a free-standing (001) film of 6 cation layers cut from monoclinic (P21/c) HfO2, with 2 HCl taken up on each face per 26 Å² cell by LDA on r2SCAN+rVV10 geometries (remark: not checked against measurements; sensitive to the arrangement of H) -> absolute vacuum-level difference between the two surfaces 0.00 eV
freestanding (100)-oriented film of rocksalt MgO (Fm-3m, 8 cation layers thick), 2×2 surface unit cell, area 35 Å², NH3 adsorbed on both sides, 2 on each by r2SCAN+rVV10 (remark: not checked against measurements; sensitive to the arrangement of H) -> absolute vacuum-level difference between the two surfaces 0.00 eV, IP − IP_bare (each from the bulk valence band edge and averaged over both faces) -1.91 eV
m-ZrO2 (010) slab in vacuum (P21/c, 6 cation layers), H2O adsorbed on both faces, 3 per 27 Å² on each by r2SCAN on r2SCAN+rVV10 geometries (remark: not checked against measurements; some molecules are loosely bound and turn easily; sensitive to the arrangement of H) -> absolute vacuum-level difference between the two surfaces 0.02 eV
I41/amd TiO2 (anatase) as a freestanding (112) slab 6 cation layers thick, H2O adsorbed on both faces, 2 per 29 Å² on each by HSE06 on r2SCAN+rVV10 geometries (remark: not checked against measurements; sensitive to the arrangement of H) -> absolute vacuum-level difference between the two surfaces 0.01 eV, IP − IP_bare (each from the bulk valence band edge and averaged over both faces) -1.64 eV
free-standing (001) slab of tetragonal (P42/nmc) Hf0.5Zr0.5O2 with 2 cation layers, Miller indices referred to a 3.6 × 3.6 × 5.2 Å cell, alternating Hf and Zr planes, 2 H2O adsorbed per 26 Å² cell on each surface by LDA on r2SCAN+rVV10 geometries (remark: not checked against measurements; the film left that phase as it relaxed, and what it became depends on the search; sensitive to the arrangement of H) -> absolute vacuum-level difference between the two surfaces 0.01 eV
theta-Al2O3 (100) slab model (space group C2/m, 6 cation layers, no substrate), indexing cell 11.8 × 2.9 × 5.6 Å, surface cell 2×1, H2O coverage per face: 3 per 33 Å² by PBEsol on r2SCAN+rVV10 geometries (remark: not checked against measurements; some molecules are loosely bound and turn easily; sensitive to the arrangement of H) -> absolute vacuum-level difference between the two surfaces 0.00 eV
a free-standing (10-10) film of 6 cation layers cut from wurtzite (P63mc) GaN, 2×1 cell, with 2 HF taken up on each face per 33 Å² cell by PBEsol on r2SCAN+rVV10 geometries (remark: not checked against measurements; sensitive to the arrangement of H) -> absolute vacuum-level difference between the two surfaces 0.00 eV
C2/m β-Ga2O3 as a free-standing (100) film of 6 cation layers, indexing cell 12.2 × 3.0 × 5.8 Å, surface cell 2×1, HF coverage per face: 2 per 35 Å² by r2SCAN on r2SCAN+rVV10 geometries (remark: not checked against measurements; sensitive to the arrangement of H) -> absolute vacuum-level difference between the two surfaces 0.01 eV
free-standing fluorite-type CeO2 (Fm-3m) nanosheet with (111) faces and 5 cation layers, H2O adsorbed on both faces, 7 per 51 Å² on each by PBEsol on r2SCAN+rVV10 geometries (remark: not checked against measurements; some molecules are loosely bound and turn easily; sensitive to the arrangement of H) -> absolute vacuum-level difference between the two surfaces 0.00 eV